DFT results

r2SCAN predicts that tetragonal barium copper phosphide (BaCu2P2) (P4/nmm) has a density of 5.939 g/cm³, a mean distance to the nearest neighbour of 2.602 Å, a lattice constant a of 4.290 Å, a lattice constant c of 9.917 Å and a mean distance from the P site to its first shell of neighbours of 2.461 Å.

r2SCAN gives tetragonal scandium iridium rhodium germanide (Sc3IrRhGe) (I4/mmm) a density of 7.970 g/cm³, a mean distance to the nearest neighbour of 2.803 Å, a lattice constant a of 4.486 Å, a lattice constant c of 20.82 Å and a mean distance from the Ge site to its 12 nearest neighbours of 3.008 Å.